When thallium(I) sulfide (Tl2S) (P31m) is calculated with vdW-DF-cx, the D_calc is 8.53 g/cm³. In the lab, Tl2S (R-3) shows a density of 8 g/cm³ (specific gravity). We ran r2SCAN+U on Cu2NiSiO5 (C2/c) (temperature: 300) and found that its 4-phonon to total scattering rate ratio τ_4ph⁻¹/τ_tot⁻¹ for heat-carrying modes (phonon BTE, r2SCAN+U, 300 K) is 7.7 % and its thermal-conductivity-weighted median phonon mean free path Λ50 at 300 K (Boltzmann transport, r2SCAN with Hubbard U) is 12.4 nm. When CsLaZnTe3 (Cmcm) is calculated with r2SCAN+rVV10, the κ_lat along the a axis at 300 K from the phonon Boltzmann equation in r2SCAN is 1.40 W m⁻¹ K⁻¹, the lattice thermal cond. κ_latt ∥ b (T = 300 K, r2SCAN, Boltzmann eq.) is 0.39 W m⁻¹ K⁻¹, the κph ∥ c (300 K, BTE, r2SCAN) is 0.80 W m⁻¹ K⁻¹, the r2SCAN BTE mean free path Λ50 at 50% thermal conductivity accumulation at 300 K is 11.5 nm, the isotopically pure average lattice thermal conductivity at 300 K (r2SCAN, BTE) is 0.87 W m⁻¹ K⁻¹ and the Γ_4ph/Γ_total of heat-carrying phonons at 300 K (r2SCAN, BTE) is 12.7 %. We ran r2SCAN+rVV10 on IrSc4Te (Pnma) and found that its volume per atom is 21 Å3/atom. When LuO4Y (Cm) is calculated with DFT-r2SCAN, the highest zone-centre vibrational wavenumber excluding the longitudinal-optical (LO) shift is 909 cm^-1, the dominant Raman peak position (120–400 cm⁻¹ window) is 366 cm^-1, the differential Raman cross-section per unit volume of the most intense peak between 120 and 400 cm⁻¹ is 101.4 10⁻⁹ per cm and steradian, the integrated intensity of the strongest Raman peak between 120 and 400 cm⁻¹ relative to the whole spectrum is 11 % and the total Raman dS/dΩ (non-LO modes, 120–400 cm⁻¹) is 244.7 10⁻⁹ per cm and steradian. When AuMg2Sr (Cmcm) is calculated with DFT-r2SCAN, the formation energy is -0.5 eV atom⁻¹. When CaBi2O6 (P-31m) is calculated with DFT-r2SCAN, the net spin moment is 0.0 μ_B/atom. When ordered Mg0.2Hg0.8Te (I-4m2) is calculated with Boltzmann equation in r2SCAN+rVV10, the mode-averaged phonon linewidth normalized by frequency at 300 K in r2SCAN with van der Waals corrections is 9.9 %. We ran DFT-r2SCAN on Co2FeY2 (Cmce) and found that its formation energy is -0.1 eV atom⁻¹. When Al3FeO8Sr2 (P2_1) is calculated with HSE06, on the structure from r2SCAN+U, the ε_inf is 2.89. When NiPr2Sn6 (Cmmm) is calculated with Meep, on r2SCAN, the extinction ratio of the wire grid at 365 nm is 32.5 dB and the pass-axis transmittance of the wire grid at 365 nm is 66 %. We ran perturbation theory (r2SCAN) on ordered CdTe0.25Se0.75 (P-43m) and found that its clamped-ion permittivity ε∞ used for AMSET transport calculations is 6.9. When potassium metavanadate (KVO3) (Pbcm) is calculated with DFT-r2SCAN, the net spin moment is 0.0 μ_B/atom. When hafnium nitride (HfN) (P-6m2) is calculated with DFT-r2SCAN, the shear modulus of elasticity is 158 GPa and the Young's modulus of elasticity is 392 GPa. Experimentally, HfN (cubic, Fm-3m) has a shear modulus of 202 GPa. Experimentally, HfN (rock salt, Fm-3m) has a Young's modulus of 498 GPa (orientation average from single-crystal elastic constants). When lithium zinc thiophosphate (LiZnPS4) (I-4) is calculated with DFT-r2SCAN, the D_calc is 2.57 g/cm³, the energy relative to competing phases is -11 meV per atom and the E_coh is 3.40 eV atom⁻¹. When BaPt2Sn2 (P2_1/m) is calculated with DFT-r2SCAN, the net spin moment is 0.0 μ_B/atom. When RaTaSe3 (P63/mmc) is calculated with r2SCAN+rVV10, the D_calc is 7.93 g/cm³, the energy relative to competing phases is -67 meV per atom, the E_coh is 5.15 eV atom⁻¹ and the density of states at the Fermi energy is 0.27 per eV per atom. We ran DFT-r2SCAN on a (111)-oriented LiNdSb2 surface (P4/nmm) and found that its WF is 3.8 eV. When BaSr2Y2Cu2PtO10 (Cm) is calculated with Boltzmann equation in the hybrid HSE06 (remark: without scattering by spins), the κL,max/κL,min at 300 K (HSE06, BTE) is 1.58, the phonon thermal conductivity κph in the direction where it is lowest, from the Boltzmann equation with HSE06 at 300 K is 1.53 W m⁻¹ K⁻¹ and the average lattice thermal conductivity at 300 K (HSE06) is 2.09 W m⁻¹ K⁻¹. When RhGeAs (P21/c) is calculated with r2SCAN+rVV10, the D_calc is 8.28 g/cm³, the energy relative to competing phases is 34 meV per atom, the E_coh is 4.76 eV atom⁻¹ and the density of states at the Fermi energy is 0.25 per eV per atom. We ran AMSET without the carriers' screening of phonons (r2SCAN's bands fitted to HSE06's, with spin-orbit coupling) on ZrI2 (R3m) and found that its AMSET hole drift mobility at T = 900 K is 341 cm² V⁻¹ s⁻¹, its (S²σ)_max for hole doping (AMSET, T = 900 K) is 76.0 μW/(cm K²), its p-type Seebeck coefficient S (10¹⁹ cm⁻³, 900 K, AMSET) is 445 μV K⁻¹, its p-type zT_max at 900 K for an assumed κ_lat is 3.04, its AMSET-calculated p-type mobility at 900 K along the axis with the second-highest mobility is 508 cm² V⁻¹ s⁻¹ and its intrinsic hole–polar-phonon scattering rate at 900 K is 2.8 per ps. We ran DFT-r2SCAN on B6Mo5 (Cmmm) and found that its net spin moment is 0.0 μ_B/atom. When BiTiNbO6 (Pna21) is calculated with r2SCAN+rVV10, the net spin moment is 0.0 μ_B/atom. When the (201) surface of Sc2Ti2N3 (C2/m) is calculated with DFT-r2SCAN, the WF is 3.1 eV.